DFT results

1. cubic Ti-Ru compound TiRu3 (Pm-3m, cubic): r²SCAN formation energy -0.20 eV/atom
2. AuO2 (P42/mnm): GGA-PBEsol formation energy 0.07 eV/atom
3. monoclinic In3ICl2 (C2/m, monoclinic): r2SCAN+rVV10 formation energy -0.83 eV/atom
4. CaBiO3 (R3): r2SCAN+rVV10 formation energy -2.06 eV/atom
5. tetragonal Ta7O15 (tantalum oxide) (I-4m2, tetragonal): r2SCAN+rVV10 formation energy -2.90 eV/atom
6. tetragonal Co2B (cobalt boride) (I4/mcm, tetragonal): r²SCAN formation energy -0.18 eV/atom
7. triclinic HgHSO4 (P-1, triclinic): HSE06+D3 formation energy -1.12 eV/atom
8. tetragonal LuSbTe (P4/nmm, tetragonal): r2SCAN+rVV10 formation energy -1.13 eV/atom
9. trigonal Ir2AlGe2 (iridium aluminum germanide) (P-3m1, trigonal): GGA-PBEsol formation energy -0.41 eV/atom
10. tetragonal SrPdN (strontium palladium nitride) (P42/mmc, tetragonal): GGA-PBE formation energy -0.51 eV/atom
11. B1 NdP: r²SCAN formation energy -1.79 eV/atom
12. LaPtSb (P63mc): r²SCAN formation energy -1.34 eV/atom
13. triclinic KBa2NbS4F2 (P-1, triclinic): r2SCAN+rVV10 formation energy -2.38 eV/atom
14. YbIn2Sn (P4/mmm): r²SCAN formation energy -0.47 eV/atom
15. orthorhombic ThAlGeSi (Cmcm, orthorhombic): r²SCAN formation energy -0.43 eV/atom
16. orthorhombic BaSrNb2O7 (barium strontium niobium oxide) (Cmc21, orthorhombic): r²SCAN formation energy -3.19 eV/atom